Computed values

We ran r²SCAN+rVV10 shifted to the HSE06 gap on C5H3CoN8NaO2 (#15) and found that its static refractive index n(0) is 1.82, its ε∞ is 3.30, its RI at 589 nm is 1.87, its long-wavelength Δn is 0.407, its Δn(589 nm) is 0.445 and its Abbe number is 18.
When CoFeRhO4 (#91) is calculated with r²SCAN+U, the 2p-projected electron count per O site in the occupied bands is 5.1 and the VBM-referenced center of mass of the occupied O 2p partial DOS is -4.56 eV.
When ordered Sr0.25Ca0.75Pd2 (#160) is calculated with r²SCAN, the mean imaginary dielectric constant ε₂ due to interband transitions at wavelengths of 800 to 2500 nm is 34.
When ordered Mg0.5Hg0.5Se (#115) is calculated with r²SCAN+rVV10, the energy spacing of the two uppermost valence bands is 0.00 eV.
When GdRu2 (#194) is calculated with r²SCAN, the second-order elastic constant C11 is 191 GPa, the second-order elastic constant C12 is 142 GPa, the second-order elastic constant C13 is 142 GPa, the second-order elastic constant C33 is 216 GPa and the second-order elastic constant C44 is 30.9 GPa.
We ran r²SCAN on MgPt5Ge (P4/mmm) and found that its ΔEf is -0.55 eV atom⁻¹.
When Zr3TaNi2 (#42) is calculated with r²SCAN, the second-order elastic constant C44 is 28.1 GPa, the second-order elastic constant C55 is 39.6 GPa and the second-order elastic constant C66 is 37.0 GPa.
We ran r²SCAN on Na2H2P2O7 (#70) and found that its average Bader charge of Na is 0.90 e, its average Bader charge of H is 0.67 e, its average Bader charge of P is 3.87 e and its average Bader charge of O is -1.56 e.